DFT results

We ran r2SCAN+rVV10 on planar-constrained hexagonal h-Al0.75Sc0.25N doped with Hf on 6.25% of cation sites and charge-balanced by 2.08% cation vacancies (+2% biaxial strain relative to the wurtzite phase's (0001) plane, one Al32Sc12Hf3N48 SQS cell) (remark: not checked against measurements) and found that its lattice constant a is 3.339 Å and its lattice constant c is 4.402 Å.

When HfO2 (polar orthorhombic, No. 29) doped with Mg and W on 3.12% and 3.12% of the cation sites respectively (no applied stress, one SQS realization with cell contents Hf30MgWO64) is calculated with r2SCAN+rVV10 (remark: not checked against measurements), the lattice constant a is 5.226 Å, the lattice constant b is 5.009 Å and the lattice constant c is 5.039 Å.

We ran r2SCAN+rVV10 on the perovskite phase of LaLuO3 ((111) film at 0% biaxial strain, space group Pnma, pseudocubic axes a ≤ b ≤ c) (remark: not checked against measurements) and found that its lattice constant a is 4.130 Å, its lattice constant b is 4.130 Å, its lattice constant c is 4.169 Å, its volume per formula unit is 71.10 Å³, its mean bond angle at the anions that join octahedra is 143.2 degrees and its largest deviation of a cell angle from 90° is 0.6 degrees.

We ran PBEsol on AlN, layered hexagonal, buckling suppressed by constraint, cation-site dopants Zn (8.33%) and Ti (8.33%) (+1% biaxial strain relative to the wurtzite phase's (0001) plane, one Al40Zn4Ti4N48 SQS cell) (remark: not checked against measurements) and found that its lattice constant a is 3.176 Å and its lattice constant c is 4.409 Å.

When planar-constrained hexagonal h-Al0.75Sc0.25N doped with Zr on 6.25% of cation sites and charge-balanced by 2.08% cation vacancies (0% biaxial strain relative to the wurtzite phase's (0001) plane, one Al32Sc12Zr3N48 SQS cell) is calculated with LDA (remark: not checked against measurements), the lattice constant a is 3.260 Å and the lattice constant c is 4.429 Å.

When B1-phase GaN with Mg occupying 12.5% and Sn occupying 12.5% of cation sites (no applied stress, one SQS realization with cell contents Ga36Mg6Sn6N48) is calculated with r2SCAN+rVV10 (remark: not checked against measurements), the lattice constant a is 4.277 Å.

We ran r2SCAN+rVV10 on sphalerite-structure AlN:(Be,Ge) with 25 at.% Be and 25 at.% Ge relative to all cations (no applied stress, one SQS realization with cell contents Al24Be12Ge12N48) (remark: not checked against measurements) and found that its lattice constant a is 4.291 Å.

We ran PBEsol on zinc blende AlN with In on 4.17% of the cation sites and Gd on 4.17% of the cation sites (stress-free, one quasi-random Al44In2Gd2N48 cell) (remark: not checked against measurements) and found that its lattice constant a is 4.438 Å.

When perovskite SrHfO3 with 1 In for Hf and 1 F for O in 8 formula units (lowest arrangement found, stress-free, space group P1, pseudocubic axes a ≤ b ≤ c) is calculated with LDA (remark: not checked against measurements), the lattice constant a is 4.042 Å, the lattice constant b is 4.042 Å, the lattice constant c is 4.049 Å, the volume per formula unit is 66.14 Å³, the mean bond angle at the anions that join octahedra is 154.7 degrees and the largest deviation of a cell angle from 90° is 0.5 degrees.

When Zr- and O-deficient SrZrO3 perovskite (1 V_Zr and 2 V_O in 8 formula units) (stress-free P1 cell, most stable ordering found, pseudocubic frame with a ≤ b ≤ c) is calculated with r2SCAN+rVV10 (remark: not checked against measurements; the perovskite cell is partly reconstructed), the lattice constant a is 4.021 Å, the lattice constant b is 4.176 Å, the lattice constant c is 4.233 Å, the volume per formula unit is 71.05 Å³, the mean bond angle at the anions that join octahedra is 153.3 degrees and the largest deviation of a cell angle from 90° is 0.7 degrees.

When perovskite BaTiO3 with 2 Ba replaced by Sr and 2 Ti by Hf in a supercell of 8 formula units (SG Cm, 1 SQS, stress = 0, pseudocubic a ≤ b ≤ c) is calculated with r2SCAN+rVV10 (remark: not checked against measurements), the lattice constant a is 4.008 Å, the lattice constant b is 4.008 Å, the lattice constant c is 4.078 Å, the volume per formula unit is 65.50 Å³, the mean bond angle at the anions that join octahedra is 173.2 degrees and the largest deviation of a cell angle from 90° is 0.2 degrees.

We ran r2SCAN on polar orthorhombic (Pca21) HfO2 with Mg on 6.25% of the cation sites and compensating vacancies on 3.12% of the O sites ((111) film at -2% biaxial strain, one quasi-random Hf30Mg2O62 cell) (remark: not checked against measurements) and found that its lattice constant a is 5.188 Å, its lattice constant b is 5.007 Å and its lattice constant c is 5.034 Å.

When AlN, layered hexagonal, buckling suppressed by constraint, cation-site dopants Mg (16.7%) and Si (16.7%) (-1% biaxial strain relative to the wurtzite phase's (0001) plane, one Al32Mg8Si8N48 SQS cell) is calculated with PBEsol (remark: not checked against measurements), the lattice constant a is 3.095 Å and the lattice constant c is 4.511 Å.

When zinc blende ZnO with Co on 8.33% of the cation sites (stress-free, one quasi-random Zn44Co4O48 cell) is calculated with LDA (remark: not checked against measurements; an electronic state is unsure), the lattice constant a is 4.486 Å.

When a (111)-stacked superlattice of perovskite-structured CaTiO3 and CaZrO3 (alternating 2 and 2 cation layers, stress-free, SG Pc (No. 7), pseudocubic a ≤ b ≤ c) is calculated with LDA (remark: not checked against measurements), the lattice constant a is 3.852 Å, the lattice constant b is 3.870 Å, the lattice constant c is 3.870 Å, the volume per formula unit is 57.64 Å³, the mean bond angle at the anions that join octahedra is 148.2 degrees and the largest deviation of a cell angle from 90° is 1.8 degrees.

When rock-salt ZnS doped with 16.7 at.% Mg (cation basis) (no applied stress, one SQS realization with cell contents Zn40Mg8S48) is calculated with r2SCAN+rVV10 (remark: not checked against measurements), the lattice constant a is 5.077 Å.